Q: What does ωB97X-D3(BJ) give for gaseous HNO⁻ (doublet, anion of: nitroxyl)?
A: The r(N-O) is 1.319 angstrom, the r(N-H) is 1.050 angstrom and the θ_H-N-O is 106 °.

Task: estimate the ωB97X-D3(BJ) result for the transition state of the gas-phase oxygen transfer RhCl(CO)2 + N2O → RhOCl(CO)2 + N2 (singlet path).
Answer: d(N–O) of the breaking bond 1.69 angstrom, Mayer bond order of the breaking N–O bond 0.45, length of the developing rhodium–oxygen bond 1.91 angstrom and forming-bond Rh-O Mayer BO 0.78

Task: estimate the ωB97X-D3(BJ) result for gaseous BrNO (name: nitrosyl bromide).
Answer: r(N-O) 1.129 angstrom, r(N-Br) 2.098 angstrom and θ_Br-N-O 114 °

Task: estimate the ωB97X-D3(BJ) result for the product complex of the gas-phase oxygen transfer RhCp + N2O → RhOCp + N2 (triplet).
Answer: length of the N–O bond that is cleaved in the reaction 2.71 angstrom, Mayer bond order for the nitrogen–oxygen bond that undergoes cleavage in the reaction 0.00, r(Rh–O) for the bond made in the reaction 1.79 angstrom and Mayer bond order of the Rh–O bond formed in the reaction 1.30

Task: estimate the ωB97X-D3(BJ) result for the transition state of the gas-phase oxygen transfer CoCp(CO) + N2O → CoOCp(CO) + N2 (triplet path, step 1 of 2).
Answer: length of the N–O bond that is cleaved in the reaction 1.29 angstrom, Mayer bond order for the nitrogen–oxygen bond that undergoes cleavage in the reaction 1.21, r(Co–O) for the bond made in the reaction 2.18 angstrom and Mayer bond order of the Co–O bond formed in the reaction 0.39

Q: What does ωB97X-D3(BJ) give for the product complex of the gas-phase oxygen transfer RhCl(CO) + N2O → RhOCl(CO) + N2 (triplet)?
A: The length of the N–O bond that is cleaved in the reaction is 2.77 angstrom, the Mayer bond order for the nitrogen–oxygen bond that undergoes cleavage in the reaction is 0.00, the r(Rh–O) for the bond made in the reaction is 1.76 angstrom and the Mayer bond order of the Rh–O bond formed in the reaction is 1.48.

Task: estimate the ωB97X-D3(BJ) result for gaseous NO2⁺ (singlet, cation of: nitrogen dioxide).
Answer: centre-to-ligand N–O distance 1.112 angstrom and θ_O-N-O 180 °

Q: What does ωB97X-D3(BJ) give for the reactant complex of the gas-phase oxygen transfer MoCl4 + N2O → MoOCl4 + N2 (triplet)?
A: The length of the N–O bond that is cleaved in the reaction is 1.20 angstrom, the Mayer bond order for the nitrogen–oxygen bond that undergoes cleavage in the reaction is 1.47, the r(Mo–O) for the bond made in the reaction is 2.52 angstrom and the Mayer bond order of the Mo–O bond formed in the reaction is 0.16.

Q: What does ωB97X-D3(BJ) give for the transition state of the gas-phase oxygen transfer Ru(tmm)(CO)2 + N2O → RuO(tmm)(CO)2 + N2 (triplet path; tmm: trimethylenemethane)?
A: The d(N–O) of the breaking bond is 1.35 angstrom, the Mayer bond order of the breaking N–O bond is 0.89, the length of the developing ruthenium–oxygen bond is 2.22 angstrom and the forming-bond Ru-O Mayer BO is 0.52.

Task: estimate the ωB97X-D3(BJ) result for the transition state of the gas-phase oxygen transfer Ir(EtCp) + N2O → IrO(EtCp) + N2 (triplet path).
Answer: d(N–O) of the breaking bond 1.52 angstrom, Mayer bond order of the breaking N–O bond 0.80, length of the developing iridium–oxygen bond 1.99 angstrom and forming-bond Ir-O Mayer BO 0.74